Calculated properties

VWZr₂C₄ in #166 / MACE-MPA-0 (machine-learned potential) / VRH shear modulus G: 170.8 GPa / VRH Young's modulus: 432.6 GPa / C11: 508.8 GPa / C12: 173.2 GPa / C13: 228.1 GPa / C33: 506.9 GPa
MnLi₃Zn₄ in #123 / MACE-MPA-0 (machine-learned potential) / VRH shear modulus G: 20.90 GPa / VRH Young's modulus: 53.75 GPa / C11: 79.84 GPa / C12: 15.16 GPa / C13: 38.11 GPa / C33: 42.25 GPa